DFT results

[rev-vdW-DF2//r2SCAN+rVV10] otherwise unpassivated GaSb(110) surface, reaction Ga(CH3)2* → GaCH3* + CH3(g) (desorption of a radical) at a surface Sb atom, 1.58 nm² cell (remark: not checked against measurements; includes a rearrangement of the surface): desorption energy = 2.41 eV
[RPBE//r2SCAN+rVV10] otherwise H-covered InN(0001)-2×2 with N adatoms, reaction C2H5* → C2H5(g) (desorption of a radical) at a surface N adatom, a neighbouring In bears H, 1.30 nm² cell (remark: not checked against measurements): desorption energy = 3.28 eV